Simulation summary

HSE06 run on WCrMn4 (F-43m), neutral Mn-on-W antisite, 24-atom cell finished: density of states within about 0.4 eV of the Fermi energy = 0.428 states/eV per atom, degree of spin polarisation around EF = 49.40 %, max. atomic spin moment ms = 3.616 μ_B
PBEsol run on CuPd3Ba3 (C2/m, no. 12) (remark: without LO-TO splitting) finished: highest Γ-point phonon frequency = 200 cm⁻¹
HSE06 run on Sc10Ga3Bi3 (P-62m), neutral Sc interstitial, 32-atom cell finished: density of states within about 0.4 eV of the Fermi energy = 0.632 states/eV per atom
r2SCAN run on AlCr3Mn2S8 (R-3m, no. 166), neutral vacancy on the Mn sublattice (V_Mn), 28 atoms per supercell (remark: doubtful: the moment doesn't fit the electron count, so bands are partly filled on this k-mesh) finished: net spin magnetic moment per cell = 2.778 μ_B, max. atomic spin moment ms = 4.202 μ_B
PBEsol run on HfCaK2Se4 (P2/m, no. 10), Sr atom occupying a K lattice site (Sr_K) (site 2 of 2), 1-in-8 replacement finished: energy of substitution = -1.31 eV
PET-OMat-S+D3(BJ) (machine-learned potential) run on Sr4Zn2As2BiSb (Cm, no. 8) finished: modulus of rigidity (Hill average) = 26.18 GPa, VRH Young's modulus = 63.62 GPa, highest Γ-point phonon frequency of the simulation cell = 222.7 cm⁻¹, ΔE_mix vs. Cmc21 Sr2ZnAsBi and Cmc21 Sr2ZnAsSb = 0.902 meV/atom, Poisson's ratio (Hill) = 0.215, polycrystalline longitudinal sound velocity = 3.656 km/s
r2SCAN run on PbCaLi2Cl6 (R3, no. 146) finished: a-axis lattice constant = 6.798 Å, lattice parameter c = 18.09 Å
r2SCAN+D3(BJ) run on SnZrS2Se2 (C2/m, no. 12), Pt atom occupying a Sn lattice site (Pt_Sn), 1-in-6 replacement finished: a-axis lattice constant = 13.55 Å, b = 3.718 Å, lattice parameter c = 6.500 Å, average distance from the impurity site to the 6 nearest atoms = 2.504 Å, relative change in volume per atom = -1.806 %